Computed values

| compound | symmetry | system | method | result |
|---|---|---|---|---|
| Pd₃In₂Sn₃ | No. 166 | at 5 GPa | HSE06 | D(E) averaged from about 0.2 eV below to about 0.2 eV above EF 0.314 states/eV per atom |
| W₂Ir₃Ru₃ | No. 164 | - | SCAN | D(E) averaged from about 0.4 eV below to about 0.4 eV above EF 0.517 states/eV per atom |